DFT results

With r²SCAN with HSE06's shift, we obtain for a-Ge–S (36 at.% Ge and 64 at.% S) (remark: a learned potential made the glass) an index of refraction (n) for 1550 nm light of 2.190.
With r²SCAN with HSE06's shift, we obtain for amorphous Sb26As23Ge21Te30 (remark: a learned potential made the glass) an index of refraction (n) for 1550 nm light of 5.128.
With r²SCAN with HSE06's shift, we obtain for amorphous Sb24Ga19Se50S7 (remark: a learned potential made the glass) an index of refraction (n) for 1550 nm light of 3.092.
Calculations on a-Sb–Te–Se (33 at.% Sb, 42 at.% Te and 25 at.% Se) with r²SCAN with HSE06's shift (remark: a learned potential made the glass) yield an index of refraction (n) for 1550 nm light of 4.606.
With r²SCAN with HSE06's shift, we obtain for a-As–Sb–S (29 at.% As, 35 at.% Sb and 36 at.% S) (remark: a learned potential made the glass) an index of refraction (n) for 1550 nm light of 3.581.
Calculations on amorphous Ge37Sb19Se44 with r²SCAN with HSE06's shift (remark: a learned potential made the glass) yield an index of refraction (n) for 1550 nm light of 3.907.
With r²SCAN with HSE06's shift, we obtain for amorphous As47Se53 (remark: a learned potential made the glass) an index of refraction (n) for 1550 nm light of 2.887.
Calculations on a-Ge–Sb–Se (35 at.% Ge, 8 at.% Sb and 57 at.% Se) with r²SCAN with HSE06's shift (remark: a learned potential made the glass) yield an index of refraction (n) for 1550 nm light of 3.027.